Formula	Space group	Case	measured	Theory	Remark	Result
InAs with 47% GaAs, doped with 10^18.5 cm⁻³ Zn, grown at 850 °C with anion share 0.6 and 10^−1 bar of hydrogen, annealed at 400 °C	-	-	-	HSE (33% exact exchange) defect energies with PBEsol corrections in mass action	-	log₁₀ of the hole density in cm⁻³ 18.50
vacancy-ordered double perovskite cesium hexabromotellurate(IV)	No. 225	-	-	DFT (r2SCAN)	-	average electron effective mass 0.44 m₀
Th2Ni3	No. 63	(010) facet, no spin	-	DFT (PBE)	-	work function φ 2.96 eV
HgInAsSe	No. 115	(001) facet	-	DFT (PBE)	-	surface energy per unit area 0.11 J m⁻²
C15b LaMgNi4	-	-	-	DFT (r2SCAN)	-	net magnetic moment μ 0.12 μB per atom
AcGaGe	No. 74	(110) facet	-	DFT (r2SCAN)	-	surface energy per unit area 0.92 J m⁻²
monoclinic lithium hexachloroindate	-	(131) facet	-	r2SCAN+rVV10	-	surface energy per unit area 0.30 J m⁻²
Mg4RhPt	No. 123	-	-	DFT (r2SCAN)	-	ρ 6.38 g/cc; decomposition energy (negative if stable) 43 meV/atom; energy of cohesion 3.53 eV per atom; DOS(E_F) 0.33 per eV per atom
LiBO2	I-42d	neutral B vacancy	-	DFT (r2SCAN)	-	total magnetic moment change ΔM upon vacancy formation 3 μB
NiAsSe	No. 198	-	-	DFT (r2SCAN)	-	formation enthalpy -0.31 eV per atom
YPaO4	I41/amd	-	-	hybrid DFT (HSE06)	-	calculated direct gap E_g^dir 4.75 eV
Rb2Sn2O3	No. 31	-	-	r2SCAN+rVV10	-	formation enthalpy -1.58 eV per atom
PaSiSe	No. 139	-	-	DFT (r2SCAN)	the magnetic order is undecided	net magnetic moment μ 0.05 μB per atom
BaAuIn	No. 62	-	-	DFT (r2SCAN)	-	net magnetic moment μ 0.00 μB per atom
Ba2RhPt2	No. 64	-	-	DFT (r2SCAN)	-	cell volume per atom 25.0 Å^3/atom
potassium hexafluoroiodate(V)	No. 148	-	-	vdW-DF-cx	-	formation enthalpy -2.01 eV per atom
Na2PbF6	R-3	-	-	hybrid DFT (HSE06)	-	calculated bandgap 5.36 eV
LaCoSi2	No. 63	(110) facet	-	DFT (r2SCAN)	-	work function φ 2.73 eV
MoS2: monolayer MoS2 with 1 Mo, 1 O and 2 H added, structure ed7a9e	-	-	-	our DFT code (PBEsol)	-	E_rel (start = 0) -2.08 eV
Al knocked out of InP at −1% strain	-	-	-	VASP (LDA)	-	threshold displacement energy (TDE) 8.71 eV; recombination barrier 0.647 eV; pair relaxation volume ΔV_rel -8.44 Å3
Ca2LaSbO6	No. 14	-	-	DFT (r2SCAN)	-	formation enthalpy -2.85 eV per atom
InP: InP with 1 Mg, 1 P and 1 Zn added, and 2 In removed, in charge state −1, structure 1536a3	-	-	-	our DFT code (PBEsol)	-	E_rel (start = 0) -0.27 eV
PtIrCl7F	No. 5	-	-	hybrid DFT (HSE06)	-	calculated bandgap 2.52 eV
tantalum disulphide	No. 194	no spin	TaS2 (hexagonal, P63/mmc): density = 6.86 g/cm³; TaS2 (phase not stated): cohesive energy = 5.87 eV per atom	DFT (r2SCAN)	-	ρ 6.66 g/cc; energy of cohesion 5.82 eV per atom; DOS(E_F) 0.769 per eV per atom
GaAs-on-Ga3InAs4 stack (Ga3InAs4 strain +0%, cation-first sequence)	-	-	-	DFT (PBEsol)	-	absolute barrier strain 1.89 %
TaTc2As	No. 225	-	-	DFT (r2SCAN)	-	cell volume per atom 14.9 Å^3/atom
Ir3PtB	P-3m1	-	-	DFT (r2SCAN)	-	calculated bandgap 0.00 eV
Cs3Rb4GdO5	No. 1	-	-	DFT (r2SCAN)	the magnetic order is undecided	largest atomic magnetic moment 6.80 μB; magnetisation μ_0M 0.24 T; energy of the lowest non-ferromagnetic order relative to the ferromagnetic state 0.0 meV per magnetic atom
GaSb: GaSb with 2 Si added, and 1 Ga and 2 Sb removed, in charge state −2, structure d1a7f8	-	-	-	DFT (r2SCAN)	-	E_rel (start = 0) -0.25 eV
CsAgCrO5	P21/m	-	-	r2SCAN+U	-	net magnetic moment μ 0.00 μB per atom
CuGaSe2, doped with 10^16 cm⁻³ Be, grown at 880 °C with anion share 0.62 and copper share 1	-	-	-	our DFT code (r2SCAN)	in holes, at the solubility limit	log10 of the maximum achievable doping in cm⁻³ 21.01
beryllium telluride	No. 186	-	-	G₀W₀@r2SCAN	-	calculated difference between the direct and fundamental G0W0 band gaps without excitonic effects 0.82 eV